Computed values

crystal, case, method, remark, log10 of the forward rate constant in s⁻¹ at 200 °C, log10 of the forward rate constant in s⁻¹ at 300 °C, log10 of the forward rate constant in s⁻¹ at 400 °C
the reaction RuO4* → RuO3* + O* on Ru(10-15) precovered with 8.9 CO per nm², 1.35 nm² cell, harmonic transition-state theory on r2SCAN+rVV10//rev-vdW-DF2, "the same calculation in rev-vdW-DF2 missed its lab check on clean surfaces' barriers; the layer rearranges into a higher form than its reference, and a lower one may exist; the barrier may be too high, as the path starts above the reactants' lowest state; the search may have missed a lower arrangement of the layer; the saddle is mainly another motion than the bond's breaking; may be too fast, as any rise to the separated fragments isn't counted", 10.9, 11.2, 11.4
*CH3CH2OH → *CH2CH2OH + *H on Mo(110) predosed with oxygen to 10.7 atoms nm⁻², 1.12 nm² cell, harmonic transition-state theory on RPBE//rev-vdW-DF2, "the layer has a lower arrangement that the search missed; the layer rearranges into a higher form than its reference, and a lower one may exist", -0.7, 1.5, 3.0
bond-breaking step HCOOH* → CHOH* + oxygen adatom on rhodium (111) with a preadsorbed CH2CHCH2 density of 3.0 nm⁻², 1.01 nm² cell, harmonic transition-state theory on rev-vdW-DF2, this method missed its lab check on clean surfaces' barriers, 2.4, 4.1, 5.3
reaction Ir(EtCp)(CO)2* → Ir(EtCp)(CO)* + CO* on Ir(111) precovered with 1.9 (EtCp) per nm², 1.61 nm² cell, harmonic transition-state theory on RPBE//rev-vdW-DF2, "an adsorbate's ring lies on the surface, and has nearly left its metal; may be too fast, as any rise to the separated fragments isn't counted; the reactant is unbound in this method, so this means little", 9.6, 10.3, 10.7